Calculated properties

orthorhombic Sr₃CaO₄ (Cmmm), substitutional La on the Ca site, in the growth that favours it most by r2SCAN with HSE06 band edges → formation energy for E_F in the middle of the band gap -1.76 eV
tetragonal LiTlS (P4/nmm), Tl on the S site, in the growth that favours it most by r2SCAN+rVV10 with HSE06 band edges (remark: further charges may be stable) → formation energy (charge -3, Fermi level at VBM) 7.56 eV
wurtzite ZnO, Zrᵢ diffusion, q=+4 by DFT-HSE06 (remark: In r2SCAN another form that isn't compact lies up to 0.4 eV below the one that the barrier counts from; this method missed its lab check) → migration energy within the (0 0 1) plane 1.51 eV
monoclinic Ba₅SnTe₆ (C2/m), substitutional F on the Te site, site 8j at 0.24 0.34 0.74 by DFT-HSE06 → trap level E_t − E_v (+1/0) 2.09 eV, trap depth E_c − E_t (+1/0) 0.21 eV, trap level E_t − E_v (0/-1) 2.18 eV, trap depth E_c − E_t (0/-1) 0.12 eV